Q: What does optB86b-vdW give for a two-dimensional crystal of AsCaClZn (space group R-3m) (layer count 2)?
A: The ionization potential is 5.0 eV.